First-principles data

1. mitrofanovite Pt3Te4: r2SCAN+rVV10 percentage change in lattice constant a for a volume change of 1% 0.11, percentage change in lattice constant c for a volume change of 1% 0.78
2. BaSrMgAsP [Cmc21]: r2SCAN+rVV10 percentage change in lattice constant a for a volume change of 1% 0.23, percentage b-axis strain at 1% volumetric strain 0.28, percentage change in lattice constant c for a volume change of 1% 0.49
3. Zr2Ag [I4/mmm]: DFT (r2SCAN) percentage change in lattice constant a for a volume change of 1% 0.36, percentage change in lattice constant c for a volume change of 1% 0.29
4. Mg2SnSiAs4 [I-4]: r2SCAN+rVV10 percentage change in lattice constant a for a volume change of 1% 0.30, percentage change in lattice constant c for a volume change of 1% 0.39
5. stannite Ag2CdGeSe4 [I-42m]: r2SCAN+rVV10 percentage change in lattice constant a for a volume change of 1% 0.35, percentage change in lattice constant c for a volume change of 1% 0.31
6. GeP3 [R-3m]: r2SCAN+rVV10 percentage change in lattice constant a for a volume change of 1% 0.16, percentage change in lattice constant c for a volume change of 1% 0.68
7. Ba5Sb3 [P63/mcm]: r2SCAN+rVV10 percentage change in lattice constant a for a volume change of 1% 0.20, percentage change in lattice constant c for a volume change of 1% 0.61
8. NiV4S8 [C2/m]: DFT (r2SCAN) (remark: In frozen waves, with the same functional and other k-points, the mode nearest to the one at 245i cm⁻¹ lies at 286i, so that frequency is doubtful) percentage change in lattice constant a for a volume change of 1% 0.49, percentage b-axis strain at 1% volumetric strain 0.27, percentage change in lattice constant c for a volume change of 1% 0.36
9. ZnPdPt2O6 [Cmmm]: DFT (r2SCAN) percentage change in lattice constant a for a volume change of 1% 0.36, percentage b-axis strain at 1% volumetric strain 0.30, percentage change in lattice constant c for a volume change of 1% 0.34
10. open-framework Si (Si24): DFT (r2SCAN) percentage change in lattice constant a for a volume change of 1% 0.35, percentage b-axis strain at 1% volumetric strain 0.26, percentage change in lattice constant c for a volume change of 1% 0.39
11. SrB4O7 [Pmn21]: DFT (r2SCAN) percentage change in lattice constant a for a volume change of 1% 0.37, percentage b-axis strain at 1% volumetric strain 0.32, percentage change in lattice constant c for a volume change of 1% 0.32
12. Rh2WO6 [P42/mnm]: DFT (r2SCAN) percentage change in lattice constant a for a volume change of 1% 0.37, percentage change in lattice constant c for a volume change of 1% 0.27
13. Sr3In11 [Immm]: DFT (r2SCAN) percentage change in lattice constant a for a volume change of 1% 0.28, percentage b-axis strain at 1% volumetric strain 0.27, percentage change in lattice constant c for a volume change of 1% 0.45
14. YRh3B2 [P6/mmm]: DFT (r2SCAN) percentage change in lattice constant a for a volume change of 1% 0.31, percentage change in lattice constant c for a volume change of 1% 0.37
15. BaSr2RhO5 [Immm]: DFT (r2SCAN) percentage change in lattice constant a for a volume change of 1% 0.28, percentage b-axis strain at 1% volumetric strain 0.40, percentage change in lattice constant c for a volume change of 1% 0.32
16. Ni3TeO6 [R3]: r2SCAN+U percentage change in lattice constant a for a volume change of 1% 0.30, percentage change in lattice constant c for a volume change of 1% 0.40